bare W(110), bis(acetylacetonato)dioxomolybdenum adsorbed on a full inhibitor layer of acetic acid (bound by AcOH → C2H3O2* + ½ H2; 7.4 per nm²), 1.48 nm² cell, gas at 10 Pa | transition-state theory on optB88-vdW//r2SCAN+rVV10 (remark: not checked against measurements; with estimated vibrations) | log10 of the equilibrium fractional coverage by the intact molecule, ignoring reactions (250 °C) -5.8
amorphous SiO2 surface bearing 4.1 OH groups per nm², bis(1-dimethylamino-2-propoxo)nickel adsorbed on a full inhibitor layer of (dimethylamino)trimethylsilane (bound by SiMe3(NMe2) + H* → SiC3H9* + C2H7N; 2.8 per nm²), 1.45 nm² cell, gas at 10 Pa | transition-state theory on ωB97M-V//r2SCAN+rVV10 (remark: not checked against measurements; crowded by its periodic images; one patch of a glass that a learned potential made; the slab has a lower form; with estimated vibrations) | log10 of the equilibrium fractional coverage by the intact molecule, ignoring reactions (250 °C) -9.2
amorphous MoO3, OH coverage 4.1 nm⁻² (native MoOx model), H2O adsorbed on a full inhibitor layer of ethanol (bound by EtOH + OH* → C2H5O* + H2O; 3.4 per nm²), 1.46 nm² cell, gas at 10 Pa | transition-state theory on rev-vdW-DF2//r2SCAN+rVV10 (remark: r2SCAN+rVV10 missed its lab check on layers' densities and losses; one patch of a glass that a learned potential made) | log10 of the equilibrium fractional coverage by the intact molecule, ignoring reactions (250 °C) -9.3
clean ruthenium (0001) surface, H2 adsorbed on a full inhibitor layer of butyltrihydroxysilane (bound by Si(nBu)(OH)3 → SiC4H11O3* + ½ H2; 5.1 per nm²), 1.57 nm² cell, gas at 10 Pa | transition-state theory on r2SCAN+rVV10 (remark: this method missed its lab check on layers' densities and losses) | log10 of the equilibrium fractional coverage by the intact molecule, ignoring reactions (250 °C) -8.2
hydroxylated monoclinic ZrO2(-111), with 4.5 bridging OH per nm², carrying the product of Ru(acac)2(CO)2 → Ru(acac)(CO)2* + acac*, H2 adsorbed, 1.33 nm² cell, gas at 10 Pa | transition-state theory on HSE06-D3(BJ)//r2SCAN+rVV10 (remark: not checked against measurements; the precursor's own reaction is doubtful) | log10 of the equilibrium fractional coverage by the intact molecule, ignoring reactions (250 °C) -7.3
amorphous HfO2 surface bearing 6.7 OH groups per nm², tris(methylcyclopentadienyl)yttrium adsorbed on a full inhibitor layer of aniline (bound by aniline + OH* → C6H6N* + H2O; 4.2 per nm²), less one molecule per cell,, 1.19 nm² cell, gas at 10 Pa | transition-state theory on r2SCAN+rVV10 (remark: not checked against measurements; one patch of a glass that a learned potential made; with estimated vibrations) | log10 of the equilibrium fractional coverage by the intact molecule, ignoring reactions (250 °C) -5.7
amorphous Si3N4 with 4.3×10¹⁴ cm⁻² NH2 and 4.3×10¹⁴ cm⁻² NH, HfCl4 adsorbed on a full inhibitor layer of pinacolborane (bound by HBpin + H* → BC6H12O2* + H2; 1.7 per nm²), less one molecule per cell,, 1.16 nm² cell, gas at 10 Pa | transition-state theory on rev-vdW-DF2//r2SCAN+rVV10 (remark: not checked against measurements; one patch of a glass that a learned potential made; the slab has a lower form; with estimated vibrations) | log10 of the equilibrium fractional coverage by the intact molecule, ignoring reactions (250 °C) 0.0
amorphous WO3 with 4.1 OH per nm² (a model of tungsten's native oxide), carrying the product of O-H* + Mo(cht)(CO)3 → O-Mo(CO)3(cht·H)*, H2 adsorbed, 1.46 nm² cell, gas at 10 Pa | transition-state theory on optB88-vdW//r2SCAN+rVV10 (remark: not checked against measurements; one patch of a glass that a learned potential made; the precursor's own reaction is doubtful) | log10 of the equilibrium fractional coverage by the intact molecule, ignoring reactions (250 °C) -6.7
Si0.5Ge0.5(100)-(2×1) with the dangling bond of each dimer atom saturated by one Cl, Si3H8 adsorbed, 1.22 nm² cell, gas at 10 Pa | transition-state theory on HSE06-D3(BJ)//r2SCAN+rVV10 (remark: not checked against measurements; one random arrangement of the alloy) | log10 of the equilibrium fractional coverage by the intact molecule, ignoring reactions (250 °C) -8.7
a-TiO2 at 4.1 OH nm⁻² with surface-bound O-MoH(C5H5)2* from the Cp2MoH2 + O-H* step with H2 elimination, H2 adsorbed, 1.46 nm² cell, gas at 10 Pa | transition-state theory on r2SCAN+rVV10 (remark: not checked against measurements; one patch of a glass that a learned potential made) | log10 of the equilibrium fractional coverage by the intact molecule, ignoring reactions (250 °C) -7.2
bare TaN(100), cubic phase, distorted, HfCl4 adsorbed on a full inhibitor layer of (dimethylamino)trimethylsilane (bound by SiMe3(NMe2) → SiC5H14N* + ½ H2; 1.9 per nm²), less one molecule per cell,, 1.54 nm² cell, gas at 10 Pa | transition-state theory on r2SCAN+rVV10 (remark: not checked against measurements; its electronic state is in doubt; the ideal slab's distortion is peculiar to this cell; with estimated vibrations) | log10 of the equilibrium fractional coverage by the intact molecule, ignoring reactions (250 °C) 0.0
amorphous RuO2 film on Ru(0001) bearing 3.8 OH/nm² (model of the native oxide on Ru), HfCl4 adsorbed on a full inhibitor layer of butanethiol (bound by BuSH + OH* → C4H9S* + H2O; 3.8 per nm²), 1.57 nm² cell, gas at 10 Pa | transition-state theory on rev-vdW-DF2//r2SCAN+rVV10 (remark: not checked against measurements; its electronic state is in doubt; one patch of a glass that a learned potential made; with estimated vibrations) | log10 of the equilibrium fractional coverage by the intact molecule, ignoring reactions (250 °C) -5.2
bare TiN(100) slab, Si2Cl6 adsorbed on a full inhibitor layer of aniline (bound by aniline → C6H6N* + ½ H2; 4.5 per nm²), less one molecule per cell,, 1.78 nm² cell, gas at 10 Pa | transition-state theory on r2SCAN+rVV10 (remark: not checked against measurements; it binds more strongly between the inhibitors; rates may be too high at low temperature; with estimated vibrations) | log10 of the equilibrium fractional coverage by the intact molecule, ignoring reactions (400 °C) -9.8
bare Pnma-NiSi(010) (b < a, c), tetrakis(dimethylamido)hafnium adsorbed on a full inhibitor layer of butanethiol (bound by BuSH → C4H9S* + H*; 4.4 per nm²), less one molecule per cell,, 1.13 nm² cell, gas at 10 Pa | transition-state theory on rev-vdW-DF2//r2SCAN+rVV10 (remark: not checked against measurements; crowded by its periodic images; the reference layer relaxed to a lower form; the slab has a lower form; with estimated vibrations) | log10 of the equilibrium fractional coverage by the intact molecule, ignoring reactions (250 °C) -10.6
bare TiC(100) slab, tricarbonyl(trimethylenemethane)ruthenium adsorbed on a full inhibitor layer of butanethiol (bound by BuSH → C4H9S* + H*; 2.5 per nm²), 1.21 nm² cell, gas at 10 Pa | transition-state theory on rev-vdW-DF2//r2SCAN+rVV10 (remark: not checked against measurements; with estimated vibrations) | log10 of the equilibrium fractional coverage by the intact molecule, ignoring reactions (250 °C) -9.4
germanium (100) surface, 2×1 dimer reconstruction, with one hydrogen atom on each dimer atom, MoO2Cl2 adsorbed, 1.28 nm² cell, gas at 10 Pa | transition-state theory on r2SCAN+rVV10 (remark: not checked against measurements) | log10 of the equilibrium fractional coverage by the intact molecule, ignoring reactions (250 °C) -8.8
clean copper (111) surface, HfCl4 adsorbed on a full inhibitor layer of CF3C2H4SH (bound by CF3C2H4SH → C3H4SF3* + ½ H2; 6.1 per nm²), 1.48 nm² cell, gas at 10 Pa | transition-state theory on optB88-vdW//r2SCAN+rVV10 (remark: not checked against measurements; with estimated vibrations) | log10 of the equilibrium fractional coverage by the intact molecule, ignoring reactions (250 °C) -8.8
4H-SiC(0001) surface with one OH group bonded to each topmost Si, tetrakis(ethylmethylamido)hafnium adsorbed, 1.80 nm² cell, gas at 10 Pa | transition-state theory on HSE06-D3(BJ)//r2SCAN+rVV10 (remark: not checked against measurements; on the hexagonally stacked one of this polytype's two terraces) | log10 of the equilibrium fractional coverage by the intact molecule, ignoring reactions (250 °C) -8.6
amorphous Ta2O5 surface bearing 4.7 OH groups per nm², tricarbonyl(trimethylenemethane)ruthenium adsorbed on a full inhibitor layer of butylphosphonic acid (bound by BuPO3H2 + OH* → PC4H10O3* + H2O; 4.7 per nm²), less one molecule per cell,, 1.27 nm² cell, gas at 10 Pa | transition-state theory on rev-vdW-DF2//r2SCAN+rVV10 (remark: not checked against measurements; one patch of a glass that a learned potential made; the reference layer relaxed to a lower form; the slab has a lower form; with estimated vibrations) | log10 of the equilibrium fractional coverage by the intact molecule, ignoring reactions (250 °C) -8.9
clean TiSi2(001) with the C54 structure, H2 adsorbed on a full inhibitor layer of 3-hexyne (bound by hexyne → C6H9* + H*; 2.6 per nm²), 1.57 nm² cell, gas at 10 Pa | transition-state theory on optB88-vdW//r2SCAN+rVV10 (remark: r2SCAN+rVV10 missed its lab check on layers' densities and losses; the slab has a lower form) | log10 of the equilibrium fractional coverage by the intact molecule, ignoring reactions (250 °C) -10.3
amorphous Al2O3 slab terminated by 7.2 F per nm², tricarbonyl(2,3-dimethylbutadiene)ruthenium adsorbed, 1.11 nm² cell, gas at 10 Pa | transition-state theory on rev-vdW-DF2//r2SCAN+rVV10 (remark: not checked against measurements; one patch of a glass that a learned potential made; the slab has a lower form) | log10 of the equilibrium fractional coverage by the intact molecule, ignoring reactions (250 °C) -5.2
hydroxylated hexagonal La2O3(0001) (10.0 OH/nm²), MoO2Cl2 adsorbed on a full inhibitor layer of butanethiol (bound by BuSH + OH* → C4H9S* + H2O; 5.8 per nm²), 1.20 nm² cell, gas at 10 Pa | transition-state theory on r2SCAN+rVV10 (remark: not checked against measurements; the slab has a lower form; the surface has many forms, and lower ones may exist; with estimated vibrations) | log10 of the equilibrium fractional coverage by the intact molecule, ignoring reactions (400 °C) -11.0
CoSi2(111) terminating in a Si-Co-Si sandwich layer, without adsorbates, MoF6 adsorbed, 1.10 nm² cell, gas at 10 Pa | transition-state theory on optB88-vdW//r2SCAN+rVV10 (remark: not checked against measurements; includes a rearrangement of the surface; the adsorbed molecule has a nearly broken bond) | log10 of the equilibrium fractional coverage by the intact molecule, ignoring reactions (250 °C) 0.0
clean platinum (111) surface, H2O adsorbed on a full inhibitor layer of trimethoxy(propyl)silane (bound by Si(nPr)(OMe)3 → SiC6H15O3* + ½ H2; 1.8 per nm²), 1.67 nm² cell, gas at 10 Pa | transition-state theory on rev-vdW-DF2//r2SCAN+rVV10 (remark: r2SCAN+rVV10 missed its lab check on layers' densities and losses) | log10 of the equilibrium fractional coverage by the intact molecule, ignoring reactions (250 °C) -7.5